MgZnY4Sc2N2 in I4/mmm by vdW-DF-C09 -> volume 20 A^3/atom
PbHgSe2 in P3m1 by optB88-vdW -> volume 34 A^3/atom